DFT results

compound	theory	average DOS within approximately ±0.4 eV of the Fermi level [states/eV per atom]
HfOs₂ Laves phase	r²SCAN	0.826